{"compound": "MoCdTeO6", "space_group": "#113", "method": "r2SCAN+rVV10", "bulk modulus [GPa]": 68}
{"compound": "Nb2C", "space_group": "P-3m1", "method": "DFT (r2SCAN)", "formation energy [eV per atom]": -0.58, "lab value": "Nb2C (Co2N type): formation enthalpy -44.5 kcal/mol (298 K)"}
{"compound": "GeSe3", "space_group": "P21/m", "system": "(100) surface", "method": "r2SCAN+rVV10", "remark": "about 0.5 eV more on a face of like energy; the crystal distorts in a learned potential", "semilocal electron affinity [eV]": 4.23, "semilocal ionisation energy [eV]": 4.42}
{"compound": "Al2SrSb2O7", "space_group": "#148", "method": "r2SCAN+rVV10", "density [g/cm³]": 4.35, "energy above competing phases [meV/atom]": 39, "cohesive energy [eV/atom]": 5.48}
{"compound": "AlCo3", "space_group": "#225", "method": "DFT (r2SCAN)", "magnetic moment [μB per atom]": 1.22}
{"compound": "CsCl-type AuTm", "space_group": "#221", "method": "r2SCAN, harmonic", "lowest optical phonon at Γ (negative if imaginary) by r2SCAN [cm⁻¹]": 84, "highest phonon at Γ without the LO shift by r2SCAN [cm⁻¹]": 84, "lowest phonon among the waves that double the cell (negative if imaginary) by r2SCAN [cm⁻¹]": 21, "most imaginary phonon (negative, or 0 if there is none) by r2SCAN [cm⁻¹]": 0, "top of the phonon spectrum by r2SCAN [cm⁻¹]": 133, "mean phonon frequency by r2SCAN [cm⁻¹]": 72}
{"compound": "HfDy2O5", "space_group": "#15", "method": "DFT (r2SCAN)", "density [g/cm³]": 8.97, "energy above competing phases [meV/atom]": 78}
{"compound": "scheelite-type NaIO4", "method": "hybrid DFT (HSE06)", "calculated least direct gap [eV]": 4.13, "density [g/cm³]": 4.10, "energy above competing phases [meV/atom]": 132, "lab value": "density 4.174 g/cm³ (scheelite type, single crystal, X-ray density, X-ray diffraction)"}
{"compound": "In2SbTe3", "space_group": "#71", "method": "RPBE", "remark": "on (105)", "double layer's capacitance in RPBE [μF/cm²]": 15.1, "potential of zero charge in RPBE [V]": -0.47}
{"compound": "AuHf15C8N8", "space_group": "#1", "method": "DFT (r2SCAN)", "magnetic moment [μB per atom]": 0.00}
{"compound": "Ca6Hg5Tl", "space_group": "Immm", "method": "r2SCAN+rVV10", "formation energy [eV per atom]": -0.60}
{"compound": "Ni2CoTi", "space_group": "#38", "method": "DFT-PBEsol", "bulk modulus [GPa]": 219}
{"compound": "NbMg2N3", "space_group": "#63", "method": "HSE06+D3", "calculated least direct gap [eV]": 2.80, "calculated band gap with spin-orbit coupling [eV]": 2.71, "density [g/cm³]": 4.31, "energy above competing phases [meV/atom]": 67}
{"compound": "NaH8BC4O4", "space_group": "#15", "method": "r2SCAN+rVV10", "density [g/cm³]": 1.65, "energy above competing phases [meV/atom]": 188, "cohesive energy [eV/atom]": 4.60}
{"compound": "Heusler InZrAu2", "method": "DFT-PBEsol", "magnetic moment [μB per atom]": 0.00}
{"compound": "HfO2", "space_group": "Pbcn", "method": "DFT (r2SCAN)", "electronic permittivity by r2SCAN": 4.38, "lab value": "HfO2 (phase not stated): electronic permittivity 4 (refractive index squared)"}
{"compound": "VLuO3 perovskite", "system": "(121)-oriented surface", "method": "r2SCAN+U", "adsorption energy of H on an anion [eV]": -0.26}
{"compound": "AgLiI2", "space_group": "#122", "method": "r2SCAN+rVV10", "magnetic moment [μB per atom]": 0.00}
{"compound": "Zn4Au4Mg5", "space_group": "#87", "system": "neutral Mg vacancy (V_{Mg}), at the Mg-rich extreme", "method": "DFT (r2SCAN)", "formation energy [eV]": 1.37}
{"compound": "CoTb7I12", "space_group": "#148", "method": "DFT (r2SCAN)", "remark": "4f moments left out", "magnetic moment [μB per atom]": 0.00}
{"compound": "AlGaSrSe4", "space_group": "#125", "method": "DFT (r2SCAN)", "formation energy [eV per atom]": -1.35}
{"compound": "orthorhombic RhLaO3", "method": "a fit to the RPA's screening (on r2SCAN's bands)", "inverse range of the screening [Å⁻¹]": 1.43}
{"compound": "PbLi2O3", "space_group": "#15", "method": "DFT (r2SCAN)", "shear modulus [GPa]": 42, "Young's modulus [GPa]": 109}
{"compound": "Ni4Sc3Si4", "space_group": "#71", "method": "DFT (r2SCAN)", "formation energy [eV per atom]": -0.86}
{"compound": "CuAl2-type NiTa2", "system": "(111)-oriented surface, spin-restricted", "method": "DFT (r2SCAN)", "surface energy [J/m²]": 2.95}
{"compound": "Ga2Cd4HgSe8", "space_group": "#3", "method": "DD-RSH-CAM with spin-orbit coupling", "calculated band gap [eV]": 1.80}
{"compound": "Ag3AsS4", "space_group": "#121", "method": "DFT (r2SCAN)", "density [g/cm³]": 4.81, "energy above competing phases [meV/atom]": 10, "cohesive energy [eV/atom]": 3.05}
{"compound": "Ru4Ta11", "space_group": "#136", "method": "DFT-PBEsol", "bulk modulus [GPa]": 247}
{"compound": "InMgCuTe3", "space_group": "#8", "method": "DFT (r2SCAN)", "shear modulus [GPa]": 18, "Young's modulus [GPa]": 47}
{"compound": "Zr3CoSi3", "space_group": "C2/m", "method": "DFT (r2SCAN)", "density [g/cm³]": 6.00, "energy above competing phases [meV/atom]": -2, "cohesive energy [eV/atom]": 6.03, "states at Fermi level [per eV per atom]": 0.36}
{"compound": "wurtzite-stannite HgCu2GeS4", "system": "H interstitial (H_{i})", "method": "the study of a defect (r2SCAN, against HSE06's band edges)", "defect's formation energy in mid-gap, under the growth that favours it [eV]": 1.38}
{"compound": "ZnCdSi2P4", "space_group": "#82", "system": "Mn on the Si site (Mn_{Si})", "method": "the study of a defect (r2SCAN, along one configuration coordinate)", "width of the defect's emission band at half its height, at 300 K [eV]": 0.21, "defect's Huang-Rhys factor": 3.3}